Calculations on B substituting for N in orthorhombic N2 O1 Si2 [Cmc2$_{1}$, orthorhombic] with r²SCAN with HSE06 band edges (remark: further charges may be stable) yield a PL FWHM (300 K, electron capture, initial charge 0) of 0.68 eV.
With DFT (r2SCAN), we obtain for a dilute As solute in Ba4Si23 [Pm-3n] (remark: it replaces Ba) a dissolution energy at saturation of 0.76 eV and a volume change of the host lattice of -11.4 Å³ per solute atom.
With DFT (r2SCAN), we obtain for orthorhombic As4 Ca3 Pd4 [Immm, orthorhombic] a ΔH$_{f}$ of -0.94 eV per atom.
With r²SCAN with HSE06 band edges, we obtain for Li substituting for Mg in double perovskite La$_{2}$MgTiO$_{6}$ (under the most favorable growth conditions for the defect) (remark: further charges may be stable) a defect formation energy at the valence band maximum (q = -1) of 2.09 eV.
With RPA+ on r²SCAN's orbitals, we obtain for interstitial Cr diffusion in Ge (diamond-cubic, charge state +1, unpaired electrons: 5) a migration energy for three-dimensional diffusion of 0.40 eV.
Calculations on YCrI6 [C2] with r²SCAN+U+rVV10 yield an exfoliation energy of 12.1 meV/Å², an energy cost per atom of exfoliating a layer of 68 meV atom⁻¹ and an exfoliation energy relative to a lower-energy bulk stacking of 12.3 meV/Å².
With hybrid DFT (HSE06), we obtain for Si substituting for Al in triclinic Al1 O4 V1 [P-1, triclinic] (Wyckoff position 2i (0.46, 0.38, 0.71)) (remark: further charges may be stable) a charge-state transition level (1+/0) referenced to the VBM of 3.16 eV and a charge-state transition level (1+/0) under the CBM of 1.56 eV.
With hybrid DFT (HSE06), we obtain for defect chalcopyrite CdGa$_{2}$Te$_{4}$ (001) (top layer half a layer of Ga, then 2 Te, from the bulk band edges) an electron affinity χ of 3.45 eV.
Calculations on rhombohedral Ca1 O6 Sc2 Ti1 (11-20) [R3, rhombohedral] (top layer O, then O and O and, on the other side, top layer 2 O, then O) with DFT (r2SCAN) yield a γ$_{avg}$ of 1.24 J/m², an energy of filled surface states above the top of the valence band of 0.18 eV and a tensile surface stress averaged over both faces and all in-plane directions of 1.6 N/m.
With DFT (r2SCAN), we obtain for the (110) surface of In3GaO6 [Ia-3] (ending in InO2 over O and, on the other side, ending in InO2 over Ga2O2) a γ$_{avg}$ of 1.26 J/m², an energy of filled surface states above the top of the valence band of 0.38 eV and a tensile surface stress averaged over both faces and all in-plane directions of 2.0 N/m.
With DFT (r2SCAN), we obtain for orthorhombic Al1 La1 Zn2 (110) [Cmcm, orthorhombic] (top layer 2 Zn, then Al) an azimuthally averaged tensile surface stress of 0.9 N/m.
Calculations on the P self-interstitial in rhombohedral Al1 Ga1 P2 [R3m, rhombohedral] with r²SCAN with HSE06 band edges yield a no. of unpaired electrons for defect charge +2 of 1, a no. of unpaired electrons for defect charge +1 of 0.00, a no. of unpaired electrons for defect charge 0 of 1 and a no. of unpaired electrons for defect charge -1 of 0.00.
Calculations on the S–Tb antisite pair in orthorhombic S3 Tb2 [Pnma, orthorhombic] (charge: 0) with DFT (r2SCAN) (remark: ends as another defect, in which an exchanged atom lies far from the site that it was given) yield an E$_{f}$ (close antisite pair) of 5.58 eV.
Calculations on a neutral Si vacancy in HfNiSi [Pnma] (Si-rich) with DFT (r2SCAN) yield an unrelaxed defect formation energy of 4.03 eV and a total magnetic moment change ΔM of 0.0 μB.
With r²SCAN with HSE06 band edges, we obtain for La substituting for Ca in orthorhombic Ca1 F3 K1 [Pnma, orthorhombic] a charge-state transition level (1+/0) referenced to the VBM of 8.10 eV, a charge-state transition level (1+/0) under the CBM of 0.86 eV, a charge-state transition level (0/1-) referenced to the VBM of 8.80 eV and a charge-state transition level (0/1-) under the CBM of 0.16 eV.
Calculations on the Ge vacancy in monoclinic Ge1 S3 Sn1 [P2$_{1}$/c, monoclinic] with r²SCAN+rVV10 with HSE06 band edges (remark: further charges may be stable) yield a zero-phonon line (ZPL) for hole capture at q = -1 of 1.11 eV, a lattice reorganization energy λ (h⁺ capture, initial q = -1) of 0.99 eV, a mean energy of the phonons coupled to hole capture by a centre of charge -1 of 11 meV, a lower bound on the electron–phonon coupling strength (Huang–Rhys S) for hole capture at defect charge -1 of 88.9 and a classical barrier for nonradiative hole capture in charge state -1 of 0.00 eV.